DFT results

A surface N atom (bonded to 3 H and Si; donating an H bond to N, donating 2 H bonds to O; level with the adsorbate-free surface's top heavy atom) beside reacted acetylacetone (enol) (split into C5H7O2 (with no bond to the surface) and H (on N)) on (0001) face of beta-Si3N4 bearing 6.0 NH2 and 6.0 NH species per square nanometre (surface concentration Γ = 0.67 nm⁻²) was studied in r2SCAN+rVV10 (remark: other products may be lower), where its N-H bond length (min) equals 1.02 Å, its distance from N to its farthest bonded H neighbor equals 1.06 Å, its bonded N–Si distance equals 1.81 Å, its H···O length of the shortest donated hydrogen bond equals 1.63 Å and its H···N distance as donor D in D–H···N equals 2.09 Å.